Simulation summary

Co₂LaSi₂ [Fmmm]; HSE12s+SOC; density of states N(E) averaged over approximately EF ± 0.4 eV 0.264 states/eV per atom
WC-type NW; TPSS; density of states N(E) averaged over approximately EF ± 0.4 eV 0.530 states/eV per atom
Sc4Ga5Si3 [Cm]; HISS; density of states N(E) averaged over approximately EF ± 0.4 eV 0.378 states/eV per atom
CdIn₃Mg₂Sc₆ [C2/m], -1.2% biaxial strain in the (100) plane; GGA-PBEsol; density of states N(E) averaged over approximately EF ± 0.4 eV 0.890 states/eV per atom; strain-induced change in total energy 1.975 meV atom⁻¹; mean in-plane normal stress in the tension-positive convention -1.367 GPa
MgSe₄W [P2/c]; r²SCAN; density of states N(E) averaged over approximately EF ± 0.4 eV 0.217 states/eV per atom
Al₄Nb₅TiW₂ [I4mm]; r²SCAN+SOC; density of states N(E) averaged over approximately EF ± 0.4 eV 0.672 states/eV per atom
Rh₉TaZr₂ [P3̄m1]; r²SCAN; density of states N(E) averaged over approximately EF ± 0.4 eV 0.734 states/eV per atom; maximum zone-centre phonon frequency ω_max of the modelled cell 239.9 cm-1; mixing enthalpy with respect to Pm3̄m TaRh₃ and Pm3̄m ZrRh₃ -4.363 meV atom⁻¹
Al₄Ir₅Mo₂Ru [I4/mmm], +1.6% uniaxial strain along [100], other dimensions held; HSE; density of states N(E) averaged over approximately EF ± 0.4 eV 0.209 states/eV per atom; strain-induced change in total energy 5.345 meV atom⁻¹; uniaxial stress σ (positive in tension) 7.625 GPa
La2Y4SnSiC2 [I4/mmm]; HSE; density of states N(E) averaged over approximately EF ± 0.4 eV 0.399 states/eV per atom; GH 58.68 GPa; E_VRH 141.4 GPa; maximum zone-centre phonon frequency ω_max of the modelled cell 476.6 cm-1; Poisson's ratio νH in the Hill approximation 0.205; speed of sound (longitudinal, polycrystalline) 5.378 km s⁻¹
Fe₂NbPdTi₂ [I4/mmm]; r²SCAN; density of states N(E) averaged over approximately EF ± 0.4 eV 0.686 states/eV per atom; maximum zone-centre phonon frequency ω_max of the modelled cell 338.3 cm-1
NiO₄Pd₃ [Fmmm]; GGA-PBEsol; density of states N(E) averaged over approximately EF ± 0.4 eV 0.374 states/eV per atom; GH 40.18 GPa; E_VRH 112.6 GPa; maximum zone-centre phonon frequency ω_max of the modelled cell 616.5 cm-1; mixing enthalpy with respect to P42/mmc PdO and P42/mmc NiO 10.36 meV atom⁻¹; Poisson's ratio νH in the Hill approximation 0.401
MnCu2Al3 [Cmmm]; HSE (remark: doubtful: it relaxed to a cell whose proportions differ from the given one's by over 8%); density of states N(E) averaged over approximately EF ± 0.4 eV 0.245 states/eV per atom; maximum spin magnetic moment on a single atom 3.741 μ_B
GaHf₃Ni₆Zn₂ [Immm]; vdW-DF-cx; density of states N(E) averaged over approximately EF ± 0.4 eV 0.670 states/eV per atom
Co₅Ta₃ [Cmmm]; r²SCAN+rVV10; density of states N(E) averaged over approximately EF ± 0.4 eV 0.854 states/eV per atom
MgAuGa [F-43m]; SCAN; density of states N(E) averaged over approximately EF ± 0.4 eV 0.368 states/eV per atom
GaNZr₂ [C2/m]; HSE; density of states N(E) averaged over approximately EF ± 0.4 eV 0.308 states/eV per atom